Cu<sub>2</sub>MgIn<sub>2</sub>S<sub>5</sub> [Cm], (312) surface plane, Cu<sub>2</sub>MgIn<sub>2</sub>S<sub>5</sub>-terminated, with Cu<sub>2</sub>MgIn<sub>2</sub>S<sub>5</sub> beneath, from the bulk band edges | r2SCAN | electron affinity 4.61 eV
ZrVO<sub>4</sub> [C2/m], (110) surface plane, O-terminated, with O and V beneath, from the bulk band edges | r2SCAN+U | electron affinity 4.22 eV
Cd<sub>3</sub>O<sub>2</sub>S [Cc], (101) surface plane, Cd-terminated, with CdO<sub>2</sub>S beneath, from the bulk band edges | HSE06 | electron affinity 5.40 eV
SrZr(PO<sub>4</sub>)<sub>2</sub> [P-1], (011) surface plane, terminated by O (out of 3 O), with 2 O (out of 3 O) and O beneath, from the bulk band edges | HSE06 | electron affinity 3.00 eV